{"compound": "rhombohedral BaH2Ni3V2O10", "space_group": "R-3m, no. 166", "system": "Au-for-Ni substitution, 1 in every 6 substituted", "method": "PBEsol+DMFT", "remark": "not the ground state", "largest paramagnetic-state d-shell local moment at long times [μB]": 1.846, "max. d-shell μ_inst [μB]": 1.892}
{"compound": "Y6FeTe2", "space_group": "P-62m", "system": "Se substituting for Te, 1 in 6", "method": "PBEsol+DMFT", "largest paramagnetic-state d-shell local moment at long times [μB]": 0.844, "max. d-shell μ_inst [μB]": 2.033}